At the HSE06 level, O vacancy close to the Ge(001)/Al2O3 interface (bottom Ge(001)/a-Al2O3 interface #2, 6.0 Å into the a-Al2O3, site bonded to 3 Al) (remark: one site in one model; this method missed its lab check) shows a 27Al isotropic hyperfine interaction at the main spin-bearing atom, charge state +1 of 737.2 MHz.